DFT results

1. Ca3Pt2(211) slab [P4/mbm, tetragonal]: DFT (r2SCAN) specific surface energy 0.84 J/m^2